Calculated properties

We ran PBEsol at r2SCAN's lattice on C at the Si position next to P at the Si position (C_Si–P_Si) in beta-Si₃N₄ in P6₃/m (charge 0, C1 symmetry, local vibrational mode: the 2nd highest of 4, mostly of atoms other than the defect's P and C, in a phonon gap) (remark: its lab check passed, but had no case like this) and found that its harmonic frequency is 824 cm^-1. We ran r2SCAN ΔSCF on r2SCAN+rVV10 geometries on an O atom (bonded to C, and to Mg of the surface; accepting an H bond from O) of intact adsorbed acetylacetone (enol) on bare MgO(100) (coverage 0.71 per nm²) (remark: at best metastable, as a reacted form is lower) and found that its ΔBE_initial(O 1s) vs. substrate peak is 3.01 eV.